Calculated properties

Within RPBE on rescaled r2SCAN geometries, a free-standing 0.68 nm thick (110) film of Ir (No. 225) (slab of 5 atomic layers, ordered N adlayer (9.5 atoms/nm²) on the top surface, 300 K, transport along [001]) (remark: not checked against measurements; for the clean film: functionals differ widely on its moments) is found to have a ratio to the clean film's ballistic conductance (along the same crystal direction) of 0.688.
A free-standing 0.62 nm thick (111) film of NiSi2 (No. 225) (6 atomic layers thick, terminated on each side by Si 0.78 Å above the next Ni plane before relaxation, ordered top-side F adsorption at 8×10¹⁴ atoms/cm², [1-21] transport at 300 K) was studied in RPBE on rescaled r2SCAN geometries (remark: not checked against measurements; for the clean film: a slightly lower magnetic state may exist), where its ratio to the clean film's ballistic conductance (along the same crystal direction) equals 1.00.
Within RPBE on rescaled r2SCAN geometries, a free-standing 2.95 nm thick (110) film of RuAl (Pm-3m) (14 atomic layers, with 7.9 H atoms/nm² adsorbed in an ordered layer on the top face, 300 K, current along [001]) (remark: not checked against measurements; a slightly lower magnetic state may exist; for the clean film: functionals differ widely on its moments) is found to have a ratio to the clean film's ballistic conductance (along the same crystal direction) of 0.948.
A free-standing 0.78 nm thick (001) film of MoSi2 (No. 139) (6 atomic layers thick, terminated on each side by Si 1.29 Å above the next Mo plane before relaxation, ordered top-side F adsorption at 9.7×10¹⁴ atoms/cm², [110] transport at 300 K) was studied in PBEsol on rescaled r2SCAN geometries (remark: not checked against measurements; for the clean film: very sensitive to the Fermi level), where its ratio to the clean film's ballistic conductance (along the same crystal direction) equals 1.38.
Within PBEsol + non-self-consistent spin-orbit coupling on rescaled r2SCAN geometries, a free-standing 0.8 nm thick (0001) film of MoP (No. 187) (thickness 5 atomic layers, two Mo-terminated surfaces, plus an ordered top-side F adlayer, areal density 5.5 at./nm², T = 300 K, I ∥ [11-20]) (remark: not checked against measurements; for the clean film: functionals differ widely on its moments) is found to have a ratio to the clean film's ballistic conductance (along the same crystal direction) of 0.673.
A free-standing 0.59 nm thick (001) film of NbAs (No. 109) (4 atomic layers thick, inequivalent surfaces, Nb-terminated top covered by an ordered nitrogen overlayer at 8.3 atoms nm⁻², T = 300 K, current ∥ the more conductive in-plane ⟨100⟩ axis) was studied in r²SCAN (remark: not checked against measurements; for the clean film: magnetic here, unlike the bulk, perhaps spuriously), where its ratio to the clean film's ballistic conductance (along the same crystal direction) equals 2.22.
Within RPBE on rescaled r2SCAN geometries, a free-standing 1.1 nm thick (111) film of Rh (No. 225) (slab of 5 atomic layers, ordered F adlayer (8 atoms/nm²) on the top surface, 300 K, transport along [1-21]) (remark: not checked against measurements; for the clean film: functionals differ widely on its moments) is found to have a ratio to the clean film's ballistic conductance (along the same crystal direction) of 0.819.
A free-standing 1.07 nm thick (001) film of TiSi2 (No. 70) (a < b < c setting, 5 atomic layers thick, ordered N adlayer on the top surface at 5.1 atoms/nm², T = 300 K, transport along [1-10]) was studied in r²SCAN (remark: not checked against measurements; for the clean film: magnetic here, unlike the bulk, perhaps spuriously; for the clean film: functionals differ widely on its moments), where its ratio to the clean film's ballistic conductance (along the same crystal direction) equals 0.978.
A free-standing 0.72 nm thick (100) film of AlNi (No. 221) (thickness 5 atomic layers, two Al-terminated surfaces, plus an ordered top-side Cl adlayer, areal density 6.1 at./nm², T = 300 K, I ∥ [010]) was studied in PBEsol on rescaled r2SCAN geometries (remark: not checked against measurements; for the clean film: a slightly lower magnetic state may exist), where its ratio to the clean film's ballistic conductance (along the same crystal direction) equals 0.640.
A free-standing 1.1 nm thick (100) film of Mo (No. 229) (slab of 7 atomic layers, ordered Cl adlayer (10.1 atoms/nm²) on the top surface, 300 K, transport along [011]) was studied in RPBE on rescaled r2SCAN geometries (remark: not checked against measurements; the adsorbed atoms are so close that they probably repel and overlap; for the clean film: functionals differ widely on its moments), where its ratio to the clean film's ballistic conductance (along the same crystal direction) equals 0.791.
Within r²SCAN, a free-standing 0.71 nm thick (111) film of ScAl3 (No. 221) (slab of 3 atomic layers, ordered O adlayer (3.5 atoms/nm²) on the top surface, 300 K, transport along [1-21]) (remark: not checked against measurements; for the clean film: very sensitive to the Fermi level) is found to have a ratio to the clean film's ballistic conductance (along the same crystal direction) of 1.04.
Within RPBE on rescaled r2SCAN geometries, a free-standing 1.1 nm thick (100) film of CoSi (P213) (20 atomic layers, both faces Co/Si-terminated and cut 0.87 Å above the next Co/Si layer, with 5.2 O atoms/nm² adsorbed in an ordered layer on the top face, 300 K, current along the less conductive in-plane <100> axis) (remark: not checked against measurements; another spin state competes; for the clean film: functionals differ widely on its moments) is found to have a ratio to the clean film's ballistic conductance (along the same crystal direction) of 0.731.
Within RPBE on rescaled r2SCAN geometries, a free-standing 0.72 nm thick (0001) film of TaN (No. 187) (thickness 5 atomic layers, two Ta-terminated surfaces, plus an ordered top-side Cl adlayer, areal density 6.7 at./nm², T = 300 K, I ∥ [11-20]) (remark: not checked against measurements; a slightly lower magnetic state may exist; the adsorbed atoms are so close that they probably repel and overlap; for the clean film: functionals differ widely on its moments) is found to have a ratio to the clean film's ballistic conductance (along the same crystal direction) of 0.560.
Within RPBE on rescaled r2SCAN geometries, a free-standing 0.84 nm thick (001) film of NiSi (Pnma) (12 atomic layers, both faces Si-terminated and cut 0.59 Å above the next Ni layer, with 5.9 N atoms/nm² adsorbed in an ordered layer on the top face, 300 K, current along [100]) (remark: not checked against measurements; for the clean film: a slightly lower magnetic state may exist) is found to have a ratio to the clean film's ballistic conductance (along the same crystal direction) of 0.807.